DFT results

wurtzite gallium nitride [P6₃mc], Mn-Sc pair (Mn_Ga–Sc_Ga), charge +2, spin 1, about Cs symmetry, nucleus: Ga with 4 N at 1.92 to 2.04 Å, 3.2 Å from the atom with the most spin, mean of 2 alike by r2SCAN on HSE06 geometries (remark: the isotropic part lacks core polarization; in a test radical the isotropic part was over 25% off the all-electron value) → isotropic hf interaction constant a of ⁶⁹Ga 25.4 MHz, dipolar hyperfine coupling T(⁶⁹Ga) (A∥ = A_iso + 2T) 2.08 MHz